DFT results

PbGe (space group I4̄m2, No. 119)
functional: RPBE
density of states within about 0.2 eV of the Fermi energy: 0.541 states/eV per atom
average Fermi velocity: 11.27 10⁵ m/s

PbSn₂Si (space group R3m, No. 160)
functional: GGA-PBEsol
E_f: 0.22 eV per atom